Calculated properties

Ga6Al7Sb13 (R3) by HSE -> calculated band-gap energy 1.5 eV
Zr3O4S2 (I4/mmm) by HSE -> calculated band-gap energy 2.4 eV
W₃Na₉SbS₁₆ (P4̄, tetragonal) by HSE -> calculated band-gap energy 2.6 eV
PdAsS (P2₁3, cubic) by HSE -> calculated band-gap energy 0.0 eV